First-principles data

1. ZrPdTe4 (space group P-3m1, trigonal), neutral interstitial Te (Te(i)), 24-site supercell: r2SCAN+rVV10 largest shift of a host atom 0.374 Å
2. Co3Se4O10Cl2 (space group C2/m), neutral H interstitial, 38-atom cell: r2SCAN largest shift of a host atom 0.497 Å
3. Y8InSn5 (space group I-4, tetragonal), neutral interstitial Y (Y(i)), 28-site supercell: r2SCAN largest shift of a host atom 0.339 Å
4. LuWO4Cl (space group P-1), neutral O vacancy (site 1 of 4), 28-atom cell: PBEsol largest shift of a host atom 0.660 Å
5. copper monoxide (space group I4/m, tetragonal), neutral H in an interstitial position (H(i)), 32-site supercell: r2SCAN largest shift of a host atom 0.807 Å
6. Mn2FePdNi8 (space group Amm2, orthorhombic), neutral H in an interstitial position (H(i)), 24-site supercell: r2SCAN largest shift of a host atom 0.094 Å
7. CsCaSbCl6 (space group P312, trigonal), neutral O in an interstitial position (O(i)), 27-site supercell: HSE06 largest shift of a host atom 1.314 Å
8. NiIn2SnO6 (space group R3, rhombohedral), neutral interstitial In (In(i)), 40-site supercell: PBEsol largest shift of a host atom 3.205 Å
9. InGaAl3P5 (space group Cm, monoclinic), neutral interstitial Ga (Ga(i)), 30-site supercell: r2SCAN largest shift of a host atom 0.370 Å
10. B2 YIn (space group Pm-3m), neutral C interstitial, 32-atom cell: r2SCAN largest shift of a host atom 0.347 Å
11. Al6PAs3Sb2 (space group Pm, monoclinic), neutral Li in an interstitial position (Li(i)), 24-site supercell: r2SCAN largest shift of a host atom 0.132 Å
12. TiSn3S4Se4 (space group C2, monoclinic), neutral Cu in an interstitial position (Cu(i)), 24-site supercell: r2SCAN largest shift of a host atom 0.158 Å
13. Ga3AlPAs3 (space group Pc, monoclinic), neutral interstitial Ga (Ga(i)), 32-site supercell: r2SCAN largest shift of a host atom 1.344 Å
14. Ta2Nb5 (space group C2/m, monoclinic), neutral missing Ta atom (v(Ta)), 28-site supercell: r2SCAN largest shift of a host atom 0.135 Å
15. Si3As4 (space group P-43m, cubic), neutral interstitial Si (Si(i)), 56-site supercell: r2SCAN largest shift of a host atom 1.918 Å
16. Ga4AlP4As (space group I-4, tetragonal), neutral Li in an interstitial position (Li(i)), 30-site supercell: r2SCAN largest shift of a host atom 0.077 Å